quartz (SiO₂) [P3₂21], Ge–Ga complex (Ge_Si–Ga_Si), charge +1, spin 1, about C1 symmetry, nucleus: O with 1 Si at 1.70 Å and 1 Ga at 1.90 Å, 2.84 Å from the atom with the most spin by r²SCAN on HSE06 geometries (remark: in a test radical the isotropic part was over 25% off the all-electron value) -> isotropic hyperfine parameter a for ¹⁷O -36.1 MHz, anisotropic ¹⁷O hyperfine coupling constant b (A∥ = a + 2b) -46.2 MHz
monoclinic ZrO₂, Y–Mg complex (Y_Zr–Mg_Zr), charge -1, atom: O with 1 O at 1.49 Å, 1 Mg at 2.07 Å, 1 Zr at 2.23 Å and 1 Y at 2.86 Å, 2.1 Å from the defect by r²SCAN -> net Bader charge on O in the ground state -0.76 e, Δq_Bader(O) relative to the pristine bulk 0.54 e
gaseous Nb(iPr)Cl4, name: tetrachloro(isopropyl)niobium by PBE0-D3(BJ)//ωB97X-D3(BJ) (remark: not checked against measurements) -> IP_vert 9.59 eV, adiabatic ionisation energy 8.27 eV, VEA 2.32 eV, electron affinity (adiabatic) 2.66 eV, anion vertical electron detachment energy (VEDE) 2.91 eV
calcium oxide (CaO) [Fm3̄m], fully relaxed (001)[110] shear deformation by r²SCAN -> relative volume change at 21% shear strain -0.9 %, relative volume change at 24.5% shear strain -1.2 %, relative volume change at 28% shear strain -1.4 %, relative volume change at 31.5% shear strain -1.6 %